First-principles data

According to PBEsol on HSE06 geometries, the Au_Ga defect in wurtzite GaN (P6_3mc) (charge -1, spin 1/2, about C3v symmetry, nucleus: Ga with 4 N at 1.88 to 1.96 Å, 3.21 Å from the atom with the most spin, mean of 6 alike) (remark: the isotropic part lacks core polarization) has a gallium-69 contact hyperfine constant of -4.62 MHz and an axial hyperfine coupling constant b of ⁶⁹Ga (with A∥ = a + 2b) of 0.35 MHz.